Simulation summary

When HfZr5O6 (space group P-62m) is calculated with r²SCAN, the energy of mixing from ZrO and HfO in the P-62m structure is -6.887 meV/atom.